Simulation summary

[r2SCAN+SOC] rhombohedral Ga4Rh2IrSr(10-10) slab in R-3m, slab thickness = 6.1 Å (remark: doubtful: it includes the strain energy of another functional's geometry): specific surface energy = 1.5 J/m2
[hybrid DFT (HSE06)] monoclinic Hf2Cr2C3 in C2/m: calculated E_g = 0.0 eV
[DFT-LDA] monoclinic ordered In0.75Ga0.25Sb0.25As0.75 in Pm: ΔH_f = -0.1 eV/atom
[DFT (r2SCAN)] cubic boron arsenide(110) slab in F-43m, slab thickness = 16.9 Å: valence band maximum below the vacuum level = 5.3 eV
[r2SCAN+SOC] tetragonal BiAu3Pd12 in P4/mmm: density of electronic states g(E) within roughly 0.4 eV on either side of the Fermi level = 1.049 states/eV per atom
[DFT (PBEsol)] tetragonal Ir2MnHf3 in P4/mmm: lowest Γ-point phonon frequency excluding acoustic modes (imaginary reported as negative) = 64.28 1/cm
[DFT-LDA] rhombohedral AuNb2C in R-3m, copper substitutional on gold, site fraction 1/7: density of electronic states g(E) within roughly 0.4 eV on either side of the Fermi level = 0.523 states/eV per atom
[PET-OMat-S (machine-learned potential)] Hf2TaNi in P4/mmm (remark: without LO-TO splitting): highest-frequency Γ mode without LO–TO splitting = 162 1/cm
[r2SCAN+rVV10] triclinic Ni6Ir2Mn(001) slab in P-1, slab thickness = 21.6 Å (remark: not the ground state): electron work function = 4.5 eV
[rVV10] monoclinic SnCd2Br6 in C2/m: mean atomic volume = 31 Å^3/atom
[DFT (r2SCAN)] Y2SbTe in R-3m: a = 4.377 Å, cell length c = 21.49 Å, density = 5.967 g/cc, average nearest-neighbor distance ⟨d_NN⟩ = 3.073 Å, separation of the closest pair of atoms = 3.047 Å
[hybrid DFT (HSE06)] orthorhombic B4P3N in Imm2: calculated E_g = 0.9 eV